Calculated properties

Within rev-vdW-DF2, alpha-WB (I4_1/amd) is found to have a heat of formation of -0.4 eV/atom. Measurements on it find a formation enthalpy of -17 kcal/mol, or -0.369 eV/atom (298 K).
Cd2CoBiO6 (Cmc2_1) was studied in PBE+U, where its largest local magnetic moment (spin contribution) equals 2.910 μ_B.
Within PBE, CsTlPb2F6 (R3) (+0.5% biaxial strain in the (0001) plane) is found to have a volume of 23 Å³ per atom.
RbPbCl3 (Pm-3m) (at 2 GPa) was studied in PBE, where its lowest zone-center optical phonon frequency (negative if imaginary) equals -33.63 1/cm.